[GGA-PBEsol] NiAu7 (Fm-3m): bulk modulus B_0 = 180 GPa
[GGA-PBEsol] Sn2Si3C3 (Pm): bulk modulus B_0 = 96 GPa
[r²SCAN] SiGeC2 (P-4m2): bulk modulus B_0 = 209 GPa
[PET-OMAD-S (machine-learned potential)] CuO (P4_2/mmc): bulk modulus B_0 = 150 GPa
[GGA-PBEsol] Sr3Cu2Mg2P4 (P-3m1): bulk modulus B_0 = 66 GPa
[PET-OMat-S (machine-learned potential)] Ga6NP5 (Pmm2): bulk modulus B_0 = 81 GPa
[PET-OMat-S (machine-learned potential)] LaAgAu3 (Imm2): bulk modulus B_0 = 86 GPa
[GGA-PBEsol] AlB2AsPSb (Cm): bulk modulus B_0 = 101 GPa
[SevenNet-l3i5 (machine-learned potential)] SrLaFe2O6 (Fm-3m): bulk modulus B_0 = 106 GPa
[SevenNet-0 (machine-learned potential)] YNiP2 (I-4m2): bulk modulus B_0 = 112 GPa
[HSEsol] BaSr3Mg4 (Im-3m): bulk modulus B_0 = 20 GPa
[PET-OMAD-S (machine-learned potential)] Sn3Si5Ge8 (R3m): bulk modulus B_0 = 63 GPa
[PET-OMAD-S (machine-learned potential)] InGa4As3NSb (Cm): bulk modulus B_0 = 68 GPa
[HSEsol] Pd7Sn (Fm-3m): bulk modulus B_0 = 193 GPa
[GGA-PBEsol] Pt2RhZn (Pmm2): bulk modulus B_0 = 239 GPa
[GGA-PBEsol] Pd3Si2 (P-3m1): bulk modulus B_0 = 171 GPa
[PET-OMat-S (machine-learned potential)] BaLaAl2Ge2 (P-3m1): bulk modulus B_0 = 54 GPa
[GGA-PBEsol] ScZr4Ga (Cmmm): bulk modulus B_0 = 91 GPa
[GGA-PBEsol] ZrAgZnIn (P4mm): bulk modulus B_0 = 105 GPa
[PET-OMAD-S (machine-learned potential)] MgTiAg4 (Cmmm): bulk modulus B_0 = 105 GPa
[SevenNet-0 (machine-learned potential)] CaPdF6 (Fm-3m): bulk modulus B_0 = 54 GPa
[GGA-PBEsol] Zn6SSe2Te3 (Pm): bulk modulus B_0 = 58 GPa
[GGA-PBEsol] MgNi2Zn3 (P6/mmm): bulk modulus B_0 = 115 GPa
[LC-ωPBE+SOC] RbMg4Sb3 (P4/mmm): bulk modulus B_0 = 25 GPa
[LDA] AgCuZnSnTe4 (I-4): bulk modulus B_0 = 54 GPa
[rVV10] HfPt3S3Se5 (Pm): bulk modulus B_0 = 41 GPa
[PET-OMat-S (machine-learned potential)] Sc2AsPSe6Te2 (P1): bulk modulus B_0 = 21 GPa
[GGA-PBEsol] YTl2BiSe2S2 (P2/m): bulk modulus B_0 = 46 GPa
[GFN1-xTB (tight binding)] NbW6 (R-3m): bulk modulus B_0 = 299 GPa
[vdW-DF3-opt2] VMo2Mn (F-43m): bulk modulus B_0 = 255 GPa
[GGA-PBEsol] Cs4I3F (Pm-3m): bulk modulus B_0 = 11 GPa
[PET-OMat-S (machine-learned potential)] Sc2GeTe (R3m): bulk modulus B_0 = 65 GPa